With WC, we obtain for an atomically thin sheet of NbSe2 (+3% uniaxial strain along the shortest lattice vector, other dimensions fixed) an electronic DOS in a window of about ±0.2 eV centered on the Fermi energy of 0.690 states/eV per atom.
Calculations on Sb4S3Te3 (space group Immm) (4 GPa) with DFT-PBEsol yield an electronic DOS in a window of about ±0.2 eV centered on the Fermi energy of 0.578 states/eV per atom.